Compound; Space group; System; Theory; Remark; Result
tetragonal IrRhPb₄; No. 123; -; BLYP; -; DOS within ~0.2 eV of E_F 0.554 states/eV per atom
Ni2AgCu5; Pmm2; -2% uniaxial strain along [100]; DFT (PBEsol); -; "DOS within ~0.2 eV of E_F 0.506 states/eV per atom; strain-induced change in total energy 2.578 meV atom⁻¹; σ_uniaxial (tensile > 0) -3.645 GPa"
PbCu2GeO4; I222; -; SCAN0; -; calculated smallest direct gap 3.361 eV
tetragonal Cu₆MgGe; No. 123; -; hybrid DFT (HSE06); doubtful: it relaxed to a cell whose proportions differ from the given one's by over 8%; K_0 107 GPa
tetragonal Ag₅Li₄; No. 139; -; DFT (r2SCAN); -; calculated E_g 0.0 eV
tetragonal ordered Zr₀.₈Ti₀.₂Mg; No. 123; -; DFT (LDA); doubtful: it includes the strain energy of another functional's geometry; ΔE_f 0.2 eV atom⁻¹
RbCrSnSe4; P1; -; optB88-vdW; -; largest local spin magnetic moment μ_spin 3.097 μB
tetragonal IrCu₄Ag₄; No. 139; -; DFT (PBEsol); -; K_0 159 GPa
In2SnN; P63/mmc; -; DFT (r2SCAN); -; ΔE_f 0.3 eV atom⁻¹
tetragonal ordered LaP₀.₂Sb₀.₈; No. 139; (001) in-plane biaxial strain of +2.4%; DFT (r2SCAN); -; V/N 35 Å³/atom
tetragonal FePt₂Ga; No. 139; ε_[001] = -1%, uniaxial; WC; -; V/N 14 Å³/atom
trigonal CaInVF₆; No. 149; ε_[0001] = -1%, uniaxial; BLYP; -; "DOS within ~0.2 eV of E_F 0.913 states/eV per atom; spin polarisation of the electronic states near the Fermi level 100 %; largest local spin magnetic moment μ_spin 1.830 μB"